Simulation summary

Calculations on a (110) slab of MgAgP (No. 216) (4.3 Å thick film) with PET-OMat-S (machine-learned potential) yield a specific surface energy of 0.6 J/m2.
With HSE06, we obtain for a (10-11) slab of MgHfO3 (No. 148) (4.4 Å thick film) a specific surface energy of 0.8 J/m2.
With r2SCAN, we obtain for a (010) slab of Sc6GeS5 (No. 12) (5.5 Å thick film) a specific surface energy of 1.1 J/m2.
Calculations on the (110) surface of Sc3BiTe2 (I4/mmm) (11.7 Å film) with r²SCAN+D3(BJ)-ATM yield a specific surface energy of 0.5 J/m2.
With PET-OMat-S (machine-learned potential), we obtain for a (110) slab of CaNiIn4 (No. 63) (8.5 Å thick film) a specific surface energy of 0.7 J/m2.
Calculations on a (110) slab of TaZn8 (No. 139) (11.6 Å thick film) with r²SCAN+rVV10+SOC (remark: doubtful: it includes the strain energy of another functional's geometry) yield a specific surface energy of 1.3 J/m2.
With MACE-MPA-0 (machine-learned potential), we obtain for a (100) slab of CdHg2S3 (No. 44) (8.3 Å thick film) a specific surface energy of 0.2 J/m2.
With r2SCAN, we obtain for the (110) surface of MgRhSb (F-43m) (10.9 Å film) a specific surface energy of 1.1 J/m2.
Calculations on a (100) slab of tetragonal SrNbO3 (5.7 Å thick film) with PBEsol yield a specific surface energy of 1.3 J/m2.
Calculations on a (101) slab of VMo (No. 129) (10.9 Å thick film) with HSE06 (remark: doubtful: it includes the strain energy of another functional's geometry) yield a specific surface energy of 3.2 J/m2.
Calculations on a (100) slab of ScTa2Ru (No. 71) (9.5 Å thick film) with MACE-MPA-0 (machine-learned potential) yield a specific surface energy of 2.3 J/m2.
With HISS, we obtain for the (11-20) surface of Fe3Co2Ni (P3m1) (4.9 Å film) (remark: not the ground state; doubtful: it includes the strain energy of another functional's geometry) a specific surface energy of 1.3 J/m2.